Calculated properties

A neutral H interstitial in Ta2Mo in I4/mmm (27-atom cell) was studied in r2SCAN meta-GGA, where its density of states within about 0.4 eV of the Fermi level equals 0.835 states/eV per atom.
Within r2SCAN meta-GGA, Re substituting for Ta in Ta in Im-3m (1 in 32) is found to have a density of states within about 0.4 eV of the Fermi level of 1.186 states/eV per atom.
The Ga(Si) defect in ZrNi₂Si₂ in I4/mmm, #139 (5.56% Ga) was studied in DFT (PBEsol), where its density of states within about 0.4 eV of the Fermi level equals 0.616 states/eV per atom.
Within r2SCAN+rVV10, TaPd₁₄Cu in P4/mmm, #123 is found to have a density of states within about 0.4 eV of the Fermi level of 0.954 states/eV per atom.
Within AM05, C15 TiCo₂ in Fd3̄m, #227 is found to have a density of states within about 0.4 eV of the Fermi level of 1.408 states/eV per atom.
Within r2SCAN meta-GGA, the neutral V(Ni) defect in Mo₃Ru₂Ni in P6̄m2, #187 (54-atom cell) is found to have a density of states within about 0.4 eV of the Fermi level of 0.849 states/eV per atom.
Ba substituting for La in La2Zn3GaGe4 in C222 (1 in 6) was studied in r2SCAN meta-GGA, where its density of states within about 0.4 eV of the Fermi level equals 0.284 states/eV per atom.
A neutral vanadium interstitial in V₂WMoS₈ in P3m1, #156 (36-atom cell) was studied in r2SCAN+D3(BJ) (remark: doubtful), where its density of states within about 0.4 eV of the Fermi level equals 0.361 states/eV per atom, its spin polarisation near the Fermi level equals -1.67 %, its net spin moment of the cell equals 4.592 μB and its largest spin moment on one atom equals 2.025 μB.